Calculated properties

CH3CCHCCH2* on Al/Cu-terminated θ-CuAl2(101) by rev-vdW-DF2 (remark: this method missed its lab check) → formation energy ΔE_f with respect to gaseous CH4 and H2 5.23 eV
decomposition of surface-bound SiH4 to surface-bound SiH3 and H on Rh(211) with 5.6 coadsorbed Cl atoms per nm², surface cell area 1.07 nm² by harmonic transition-state theory on r²SCAN+rVV10//rev-vdW-DF2 (remark: the same calculation in rev-vdW-DF2 missed its lab check on clean surfaces' barriers; an adsorbed state may be short-lived; no saddle, as the path falls straight to the products; the slab's lower magnetic state isn't used) → common logarithm of the rate constant of the back reaction in s⁻¹ per site, at 300 °C and unit coverages -11.4
4H-SiC in P63mc, S–Mg complex (S_C–Mg_Si), 4H polytype, charge +1, C3v symmetry, local vibrational mode: the 2nd highest of 2, mostly of atoms other than the defect's Mg, in a phonon gap by PBEsol at r²SCAN's lattice (remark: its lab check passed, but had no case like this) → vibrational wavenumber in the harmonic approximation using a cell with 96 sites and a single k point 656 cm⁻¹
o-HfO2 in Pca21, Ti–Sc complex (Ti_Hf–Sc_Hf), charge 0, spin 1/2, about C1 symmetry, nucleus: Hf with 7 O at 2.02 to 2.30 Å, 2.3 Å from the atom with the most spin by DD-PBE0 on HSE06 geometries (remark: a lower, rearranged state exists; the electron may be partly the host's own) → net spin within the atom's Voronoi cell -0.010 electrons
cubic CdS in F-43m, Ir at the Cd position by HSE (remark: spin-orbit coupling matters here, and is left out; less sure for a partly filled d or f shell; a charge may not be stable) → E(3+/2+) - E_VBM 0.05 eV, E_CBM - E(3+/2+) 2.06 eV
aqueous cleavage of the Si-O bond of Si(OH)3-OAs(OH)2 (a cluster model of arsenic-doped oxide) by HF2⁻ with NH4⁺, extra explicit H2O: 3, etchant: 1 mol/L, preassociated, mechanism: associative by ωB97M-V/SMD//B3LYP-D4 (remark: this method missed its lab check) → relative Gibbs energy of the pre-reactive complex (25 °C, separated reactants as zero) 22.1 kJ/mol, Gibbs free energy of the first transition state (Si-F bond formation) relative to the separated reactants at 25 °C 45.4 kJ/mol, Gibbs free energy of the first intermediate (adduct) relative to the separated reactants at 25 °C 25.6 kJ/mol, relative Gibbs energy of TS2 (hydrogen transfer, 25 °C, separated reactants as zero) 39.8 kJ/mol, second-intermediate free energy referenced to the free reactants (adduct, 25 °C) 37.2 kJ/mol, G(product complex) − G(separated reactants) at 25 °C 0.7 kJ/mol
amorphous InZnO_x (In/Zn = 2/1), In atom (bonded to 5 O; 3.87 Å from the defect) at an O vacancy (charge +2; the missing O was bonded to 4 In; nearest metals In at 2.1 Å, In at 2.3 Å, In at 2.5 Å, In at 2.6 Å and In at 3.3 Å) by HSE06 on r²SCAN geometries (remark: such values missed their lab check, which had only other elements; a learned potential made the glass) → ¹¹⁵In quadrupolar coupling constant C_Q -202 MHz
F on TaSi2(10-12), Si-terminated and precovered with 15.7 F adatoms/nm², surface cell area 1.53 nm² by rev-vdW-DF2 (remark: the surface itself rearranges; the layer rearranges into a higher form than its reference, and a lower one may exist; the layer has a lower arrangement that the search missed; the search may have missed a lower arrangement of the layer; may include a further rebuilding of the surface) → minimum bond length from adsorbed-species fluorine to surface silicon 1.59 Å